CdSb2O6 (P312, trigonal) by DFT (r2SCAN) -> shear elastic modulus 62 GPa, Young's modulus of elasticity 163 GPa
beta-brass (ZnCu) (Pm-3m, cubic) by DFT (r2SCAN) -> shear elastic modulus 41 GPa, Young's modulus of elasticity 111 GPa [expt.: shear modulus 36.9 GPa (298 K, Hill average of single-crystal elastic constants, ultrasonic); ZnCu (bcc): Young's modulus 98.067 GPa (polycrystal)]